compound; space group; method; result
Co5Ga4Mo; #123; r2SCAN; "mean Bader charge on molybdenum atoms 0.45 e; mean Bader charge on cobalt atoms -0.32 e; mean Bader charge on gallium atoms 0.29 e"
Ag3Y2; #43; r2SCAN; "mean Bader charge on yttrium atoms 1.61 e; mean Bader charge on silver atoms -1.07 e"
Ca3RhGa3; C2/m; r2SCAN; "real part ε1 of the complex permittivity for 633 nm light -4.7; optical dielectric constant (imaginary part, 633 nm) 15"
GeSr2Te4; #40; r²SCAN+rVV10; "electric field gradient Vzz at Ge 1.33 ×10²¹ V/m²; asymmetry parameter of the electric field gradient at Ge 0.76; size of the Ge NMR quadrupolar coupling CQ 6.30 MHz; highest nuclear quadrupole resonance frequency of germanium 0.998 MHz"
AuRhZn2; #123; r2SCAN; "plasma frequency 5.70 eV; RMS Fermi velocity 7.32 ×10⁵ m/s; ρλ 13.2 ×10⁻¹⁶ Ω m²; minimum unscreened plasma frequency 4.79 eV; maximum plasma frequency 6.10 eV; figure of merit ρλ along the optimal transport axis 11.4 ×10⁻¹⁶ Ω m²"
GaTi2Zr; #10; r2SCAN; N(EF) 0.84 per eV per atom
NiScZn; #62; r2SCAN; "electric field gradient Vzz at Sc 1.66 ×10²¹ V/m²; asymmetry parameter of the electric field gradient at Sc 0.01; size of the Sc NMR quadrupolar coupling CQ 8.85 MHz; highest nuclear quadrupole resonance frequency of scandium 1.90 MHz; electric field gradient Vzz at Ni 4.40 ×10²¹ V/m²; asymmetry parameter of the electric field gradient at Ni 0.69"
LaYPd4; F-43m; r2SCAN; mean atomic volume 19.4 Å^3/atom
ScPtAs; F-43m; r2SCAN; "σ_abs/V for a small spherical nanoparticle in water at λ = 400–700 nm 7.4 μm²/μm³; σ_abs/V for a small spherical nanoparticle in water at λ = 700–1350 nm 2.1 μm²/μm³"
AuCuGaMg; #216; r2SCAN; "reflectivity at 450 nm 72 %; reflectivity at 550 nm 65 %; reflectivity at 633 nm 60 %; reflectivity at 650 nm 58 %"
C8H12CuN4O6V2; #14; r²SCAN+rVV10; ΔHf -0.65 eV/atom
Ca2PdPt3; #166; r2SCAN; product of resistivity and electron mean free path along the least favourable axis 14.5 ×10⁻¹⁶ Ω m²